Simulation summary

## S replacing Cu at the metastable configuration of the θ-CuAl2 Σ5 (310)[001] symmetric tilt GB, substituting for Cu 1.0 Å from the boundary plane, one solute atom per 0.91 nm²
r²SCAN results
remark: not checked against measurements; the solute relaxes over 1 Å off that site
E_seg vs. substitutional solute in bulk CuAl2 (E_seg < 0: segregation favored): -1.23 eV